Compound & Symmetry & Theory & ΔH$_{f}$ [eV atom⁻¹] \\
\hline
LaOH & F$\bar{4}$3m & GGA-PBEsol & -2.27 \\
Zr2CuPdAl2 & C2/m & SevenNet-0 (machine-learned potential) & -0.58 \\
Re$_{4}$S$_{4}$TeSe$_{3}$ & R3m & r²SCAN & -0.54 \\
Ti$_{4}$TaV$_{3}$C$_{4}$ & R3m & HSE & -0.64 \\
β-Cu$_{2}$HgI$_{4}$ & - & HSE & -0.47 \\
LaHfRh2 & P4/mmm & GGA-PBEsol & -0.71 \\
LuAlO$_{3}$ & Pmc2$_{1}$ & GGA-PBEsol & -3.30 \\
TaNb2Co6Cu3 & Immm & GGA-PBEsol & -0.11 \\